Compound; Space group; Case; Functional; Bulk modulus [GPa]
PdCo4; I4/m; -; PET-OMat-S (machine-learned potential); 166
Sr2ZrTaO6; Fm-3m; on the lattice of Ba2ZrTaO6; DFT (r2SCAN); 149